Calculated properties

Q: What does HSE12s give for the (10-10) facet of Ca2MgIn6 (P-3m1) (d_slab = 11.1 Å) (remark: doubtful)?
A: The N(E) within ~0.2 eV of EF is 0.335 states/eV per atom.

Task: estimate the PBEsol+U+SOC result for the (110) facet of Gd2AgZn (P4/mmm) (d_slab = 10.1 Å).
Answer: N(E) within ~0.2 eV of EF 0.933 states/eV per atom, highest spin magnetic moment among all atomic sites 7.042 μ_B and largest single-atom μ_orb (magnitude) 0.010 μ_B

Task: estimate the r²SCAN result for the (110) facet of V2Mo (I4/mmm) (d_slab = 10.6 Å).
Answer: N(E) within ~0.2 eV of EF 1.013 states/eV per atom

Task: estimate the r²SCAN result for the (100) facet of Hf2TiGa2 (P4/mbm) (d_slab = 3.5 Å).
Answer: N(E) within ~0.2 eV of EF 0.911 states/eV per atom, degree of spin polarisation around EF 5.31 % and highest spin magnetic moment among all atomic sites 1.611 μ_B